Simulation summary

HCl/Y₂O₃(111) (bixbyite phase, coverage 1.5 nm⁻², clean starting surface) (1.94 nm² slab cell) was studied in rev-vdW-DF2//r2SCAN+rVV10, where its vacuum-level shift ΔE_vac from the unmodified surface, with the slab-interior potential as reference equals 0.16 eV. The reaction O-H* + GaMe3 → O-GaMe2* + CH4 (GaMe3 = trimethylgallium) at a full inhibitor layer of aniline (bound by aniline + OH* → C6H6N* + H2O; 4.5 per nm²), less one molecule per cell, on amorphous Al₂O₃ surface with an OH density of 7.2 nm⁻² (1.11 nm² periodic slab, gas held at 10 Pa) was studied in transition-state theory on r2SCAN+rVV10 (remark: not checked against measurements; one patch of a glass that a learned potential made; the slab has a lower form; with estimated vibrations), where its Arrhenius desorption energy E_des of the gaseous product, T = 250 °C equals 0.07 eV, its log10 A (s⁻¹) for desorption of the gaseous product at 250 °C equals 12.5 and its log10(k_des/s⁻¹) of the gaseous product at 250 °C equals 11.8. TiH(N(CH3)2)2Cl adsorbed on Al-terminated γ-TiAl(110) was studied in r2SCAN+rVV10//rev-vdW-DF2 (remark: the same calculation in rev-vdW-DF2 missed its lab check; the slab's lower magnetic state isn't used), where its formation energy relative to Ti(s), CH₄(g), NH₃(g), HCl(g) and H₂(g) equals -1.06 eV. MoO2Cl2 adsorbed on a full inhibitor layer of trimethoxy(propyl)silane (bound by Si(nPr)(OMe)3 → SiC6H15O3* + ½ H2; 1.8 per nm²) on bare Pt(111) surface (in-plane cell area 1.67 nm²) was studied in transition-state theory on optB88-vdW//r2SCAN+rVV10 (remark: not checked against measurements; with estimated vibrations), where its Ea(molecular desorption, 400 °C) in the Arrhenius rate law equals 0.48 eV, its lg(k_des/s⁻¹), molecular desorption, T = 250 °C equals 11.8 and its lg(k_des/s⁻¹), molecular desorption, T = 400 °C equals 12.9. Within harmonic transition-state theory on RPBE//rev-vdW-DF2, the reaction Sc(Me-amd)(Cp)* → Sc(Cp)* + Me-amd* on Al/Sc-terminated Al3Sc(111) (Me-amd: N,N'-dimethylacetamidinate) (remark: no saddle, and the path may rise further) is found to have a log10 of the forward rate constant in s⁻¹ at 200 °C of 3.3, a log10 of the forward rate constant in s⁻¹ at 300 °C of 4.9, a log10 of the forward rate constant in s⁻¹ at 400 °C of 6.0 and a common logarithm of the rate constant of the back reaction in s⁻¹ per site, at 300 °C and unit coverages of 13.1. Within PBEsol, the band of the O-H stretch of hydrogen-bonded OH bonded to Si (the lower in wavenumber of 2 such; one mode per cell) at the reacting site before the step O-H* + SiH3(NiPr2) → O-SiH3* + HNiPr2 on amorphous SiO2 with 4.1 OH per nm² (1.5 nm² cell) (remark: one small patch, and a learned potential made the glass) is found to have an average interatomic distance in the bonds that stretch of 0.993 angstrom. Ti-doped antipolar orthorhombic Pbca Hf₀.₅Zr₀.₅O₂ with 6.25% of the cation sites occupied by Ti (epitaxially strained to the (111) plane of the polar phase at +2% biaxial strain, in its own lowest-energy orientation, single Hf₁₅Zr₁₅Ti₂O₆₄ SQS) was studied in r2SCAN+rVV10, where its Bader charge of Ti (average) equals 2.35 e, its Bader charge of Hf (average) equals 2.73 e, its Bader charge of Zr (average) equals 2.69 e and its Bader charge of O (average) equals -1.34 e. Within r²SCAN, a Zn atom (bonded to 5 O; 3.87 Å from the defect) at interstitial H (charge +1; as a hydroxyl; nearest metals Ga at 2.4 Å, In at 2.4 Å, In at 2.7 Å, Zn at 2.8 Å and Zn at 3.0 Å) in amorphous 2:1:2 indium-gallium-zinc oxide (remark: such values missed their lab check; a learned potential made the glass) is found to have a ⁶⁷Zn quadrupole coupling constant (C_Q) of -7.3 MHz and a ηQ of 0.35.